DFT results

At the r²SCAN on HSE06 geometries level, W replacing Hf in HfO2 (Pca21, #29) (charge -3, spin 1/2, about C1 symmetry) (remark: the electron may be partly the host's own) shows a total net spin on hafnium atoms of 0.00 electrons, a total net spin on oxygen atoms of 0.19 electrons and a total net spin on tungsten atoms of 0.81 electrons.